Calculated properties

YNiB4 (I4/mmm)
functional: r2SCAN meta-GGA
interband ε2 (0.5 eV): 48
interband ε2 (0.75 eV): 39
interband ε2 (1 eV): 22
interband ε2 (1.25 eV): 22
interband ε2 (1.5 eV): 21
interband ε2 (2 eV): 17

C9H4MnN2O4 (P21/c)
functional: r²SCAN+rVV10
electron mass within layers: 7.0 m_e
electron density of states mass: 8.2 m_e
effective density of conduction states at 300 K: 5.9e+20 per cm³
distance to the next conduction band of its spin: 0.00 eV
hole density of states mass: 25 m_e
effective density of valence states at 300 K: 3.1e+21 per cm³

calcium magnesium chloride (Ca5MgCl12) (C2/m)
functional: HSE06 hybrid DFT
theoretical band gap: 6.71 eV

Mg2BN2Cl (Pbca)
functional: r2SCAN meta-GGA
mean Bader charge (Mg): 1.73 e
mean Bader charge (B): 2.19 e
mean Bader charge (N): -2.37 e
mean Bader charge (Cl): -0.91 e

Ca-Cu-Sn compound Ca2CuSn2 (C2/m)
functional: r2SCAN meta-GGA
states at the Fermi level per eV per atom of its element (Ca 3d): 0.24
states at the Fermi level per eV per atom of its element (Cu 3d): 0.10
states at the Fermi level per eV per atom of its element (Sn 5s): 0.020
states at the Fermi level per eV per atom of its element (Sn 5p): 0.41

Y-Nb-Al compound Y3NbAl8 (R3m)
functional: r2SCAN meta-GGA
shear modulus: 78.7 GPa
Young's modulus: 186 GPa
Poisson ratio: 0.18
density: 4.20 g/cm³
hydrostatic bulk modulus: 97.9 GPa
universal anisotropy index: 0.05

Y2Fe2B2C (C2/m)
functional: r2SCAN meta-GGA
resistivity times mean free path along worst axis: 94.0 ×10⁻¹⁶ Ω m²

Y-Mg-Co compound Y3MgCo8 (R3m)
functional: r2SCAN meta-GGA
plasma frequency: 2.83 eV
rms Fermi velocity: 2.25 ×10⁵ m/s
resistivity times mean free path: 17.0 ×10⁻¹⁶ Ω m²
lowest plasma frequency: 2.27 eV
highest plasma frequency: 3.07 eV
resistivity times mean free path along best axis: 14.6 ×10⁻¹⁶ Ω m²